Computed values

Crystal & Symmetry & System & Theory & Remark & Result \\
\hline
MgO & Fm-3m & Al on Mg's site next to N on O's site, in its lowest form at each charge & r²SCAN & not checked against measurements & minimum principal component of the elastic dipole tensor for q = 0 (positive = expansive) -1.4 eV; middle principal value of the elastic dipole tensor P$_{ij}$ at q = 0 (positive = expands the crystal) -0.8 eV; elastic dipole tensor, max. principal value (q = 0, > 0 for expansion) -0.8 eV \\
4H-carborundum & P6$_3$mc & Cl$_\text{C}$-V$_\text{Si}$ associate, lowest formation energy configuration for each q & HSE & the spin is unsure; not checked against measurements & algebraically smallest eigenvalue of P$_{ij}$, the elastic dipole tensor, in the +1 charge state with E$_F$ at the valence-band edge (positive if the crystal expands) 8.0 eV; intermediate principal double-force moment of the defect (elastic dipole, positive = expansive), charge +1, Fermi level at the top of the valence band 11.4 eV; largest elastic dipole eigenvalue at charge +1, Fermi energy at the valence-band maximum (positive if the lattice expands) 13.2 eV \\
sinoite (disilicon dinitride oxide) & - & B$_\text{Si}$-F$_\text{O}$ associate, lowest formation energy configuration for each q & DD-r²SCAN & not checked against measurements & minimum principal component of the elastic dipole tensor for q = 0 (positive = expansive) -6.9 eV; middle principal value of the elastic dipole tensor P$_{ij}$ at q = 0 (positive = expands the crystal) -3.4 eV; elastic dipole tensor, max. principal value (q = 0, > 0 for expansion) 4.7 eV \\
wurtzite GaN & P63mc & Fe on Ga's site next to Sn on Ga's site, in its lowest form at each charge & DD-r²SCAN & not checked against measurements & minimum principal component of the elastic dipole tensor for q = 0 (positive = expansive) 10.0 eV; middle principal value of the elastic dipole tensor P$_{ij}$ at q = 0 (positive = expands the crystal) 12.3 eV; elastic dipole tensor, max. principal value (q = 0, > 0 for expansion) 13.4 eV \\
monoclinic hafnium(IV) oxide & P2$_1$/c & S$_\text{O}$-V$_\text{O}$ associate, lowest formation energy configuration for each q & HSE & not checked against measurements & algebraically smallest eigenvalue of P$_{ij}$, the elastic dipole tensor, in the +2 charge state with E$_F$ at the valence-band edge (positive if the crystal expands) 6.4 eV; intermediate principal double-force moment of the defect (elastic dipole, positive = expansive), charge +2, Fermi level at the top of the valence band 11.9 eV; largest elastic dipole eigenvalue at charge +2, Fermi energy at the valence-band maximum (positive if the lattice expands) 16.3 eV \\
diamond cubic Si & Fd-3m & B on Si's site next to Bi on Si's site, in its lowest form at each charge & HSE & - & minimum principal component of the elastic dipole tensor for q = 0 (positive = expansive) -1.8 eV; middle principal value of the elastic dipole tensor P$_{ij}$ at q = 0 (positive = expands the crystal) -1.8 eV; elastic dipole tensor, max. principal value (q = 0, > 0 for expansion) 0.3 eV \\
β-Si3N4 & P63/m & C on N's site next to C on N's site, in its lowest form at each charge & HSE & not checked against measurements & minimum principal component of the elastic dipole tensor for q = 0 (positive = expansive) -9.1 eV; middle principal value of the elastic dipole tensor P$_{ij}$ at q = 0 (positive = expands the crystal) 13.5 eV; elastic dipole tensor, max. principal value (q = 0, > 0 for expansion) 13.5 eV \\
CaF2 & Fm-3m & La on Ca's site next to Na on Ca's site, in its lowest form at each charge & HSE & the supercell may bias an open shell's anisotropy; not checked against measurements & algebraically smallest eigenvalue of P$_{ij}$, the elastic dipole tensor, in the -1 charge state with E$_F$ at the valence-band edge (positive if the crystal expands) 7.0 eV; intermediate principal double-force moment of the defect (elastic dipole, positive = expansive), charge -1, Fermi level at the top of the valence band 8.9 eV; largest elastic dipole eigenvalue at charge -1, Fermi energy at the valence-band maximum (positive if the lattice expands) 9.8 eV \\